[PBEsol] Zr4CN3 (space group Pm): V/N = 13.6 Å³/atom
[PBEsol] Ca2Cu2In intermetallic (space group Immm): V/N = 21.6 Å³/atom
[LAK] TaPt (space group P4/nmm): V/N = 17.3 Å³/atom
[HSE06] WAu3 (space group P4/nmm): V/N = 17.2 Å³/atom